First-principles data

Compound  Symmetry  System  Method  Remark  Lattice thermal conductivity at 200 K [W/(m K)]  Lattice thermal conductivity at 400 K [W/(m K)]  Lattice thermal conductivity at 600 K [W/(m K)]
wurtzite AlN  -  As interstitial (As(i)), direction-averaged, q = -1, n_def = 1e20 cm⁻³, carrier-phonon scattering not included  r²SCAN + T-matrix and Boltzmann transport  this method missed its lab check on dopants that give free carriers; the defect's scattering is probably a little low; rough, as an atom is too loosely held to be harmonic  78.7  61.3  50.0
3C-SiC  No. 216  Na interstitial (Na(i)), 1×10²⁰ cm⁻³ of defects in the +1 charge state, neglecting phonon-carrier scattering  r²SCAN + T-matrix and Boltzmann transport  this method missed its lab check on dopants that give free carriers; the defect's scattering is probably a little low; may not be converged in the phonon mesh  438  207  142
MgO  Fm-3m  As on O's site, charge -1, no free-carrier scattering, 1e20 defects/cm³  r²SCAN + T-matrix and Boltzmann transport  this method missed its lab check on dopants that give free carriers; the defect's scattering is probably a little low  51.0  27.7  19.1
zinc-blende GeSi  F-43m  Zr on Ge's site, ordered model, neutral, Zr relaxed off the site, 1e20 defects/cm³  PBEsol (partly with r²SCAN force constants) + T-matrix and Boltzmann transport  the same calculation in r2SCAN missed its lab check; from a small supercell, whose images affect the defect strongly; the real, disordered material conducts heat much less well  53.6  31.3  23.3
ZnInGaO4  R3m  Zr on Ga's site, ordered model, charge +1, no free-carrier scattering, 1e20 defects/cm³, averaged over directions  HSE06 (partly with r²SCAN force constants) + T-matrix and Boltzmann transport  the same calculation in r2SCAN missed its lab check on dopants that give free carriers; the defect's scattering is probably a little low; the real, disordered material conducts heat much less well  41.3  17.1  10.8
cubic diamond (C)  -  Fe interstitial (Fe(i)), q = -1, 1 unpaired spin, defect density 1e20 cm⁻³, without phonon-carrier scattering  PBEsol (partly with r²SCAN force constants) + T-matrix and Boltzmann transport  the same calculation in r2SCAN missed its lab check on dopants that give free carriers; leaves out scattering by the defect's spin or reorientation; rough, as its spin state depends on the k-points; sensitive to a small gap between the defect's levels  460  274  263
zinc-blende GaAs  -  Cu interstitial (Cu(i)), 1×10²⁰ cm⁻³ of defects in the +1 charge state, neglecting phonon-carrier scattering  r²SCAN + T-matrix and Boltzmann transport  this method missed its lab check on dopants that give free carriers; the defect's scattering is probably a little low; rough, as an atom is too loosely held to be harmonic  37.8  21.2  14.6
alpha-Al2O3  No. 167  H on the O site (H(O)), q = -1, H relaxed into a vacancy–H_i-like complex, phonon–electron scattering omitted, n_def = 1 × 10^20 cm^-3, directional avg.  HSE06 (partly with r²SCAN force constants) + T-matrix and Boltzmann transport  the same calculation in r2SCAN missed its lab check on dopants that give free carriers; the defect's scattering is probably a little low  46.3  21.2  14.4
zinc-blende InP  -  Co on the In site (Co(In)), charge state -1, 3 unpaired electrons, free-carrier scattering neglected, defect concentration 1 × 10²⁰ cm⁻³  r²SCAN + T-matrix and Boltzmann transport  this method missed its lab check on dopants that give free carriers; the defect's scattering is probably a little low; leaves out scattering by the defect's spin or reorientation  51.3  27.4  17.8
c-BN  -  Na on the B site (Na(B)), charge state +1, 3 unpaired electrons, free-carrier scattering neglected, defect concentration 1 × 10²⁰ cm⁻³  HSE06 (partly with r²SCAN force constants) + T-matrix and Boltzmann transport  the same calculation in r2SCAN missed its lab check on dopants that give free carriers; the defect's scattering is probably a little low; leaves out scattering by the defect's spin or reorientation; from a small supercell, whose images affect the defect strongly  501  315  266
diamond-cubic Ge  -  H interstitial (H(i)), 1×10²⁰ cm⁻³ of defects in the -1 charge state, neglecting phonon-carrier scattering  PBEsol (partly with r²SCAN force constants) + T-matrix and Boltzmann transport  the same calculation in r2SCAN missed its lab check on dopants that give free carriers; from a small supercell, whose images affect the defect strongly; the host's gap nearly or wholly closes in this functional; sensitive to a small gap between the defect's levels  54.8  28.4  18.8
beta-Si3N4  -  Nb on the Si site (Nb(Si)), direction-averaged, q = +1, n_def = 1e20 cm⁻³, carrier-phonon scattering not included  HSE06 (partly with r²SCAN force constants) + T-matrix and Boltzmann transport  the same calculation in r2SCAN missed its lab check on dopants that give free carriers; the defect's scattering is probably a little low; may not be converged in the phonon mesh; this method makes the pure crystal's conductivity far too high  104  61.7  45.2